Simulation summary

r²SCAN+U and HSE06 run on tetragonal ErCrO4 (I4122, No. 98) finished: ε(0) = 13.8
r²SCAN and HSE06 run on BaGd2Sc2O7 (P42/mnm) finished: ε(0) = 21.5
r²SCAN and HSE06 run on half-Heusler GdNiBi finished: ε(0) = 20.9
r²SCAN and PBEsol run on GdTa3O9 (C2/m) finished: ε(0) = 42.5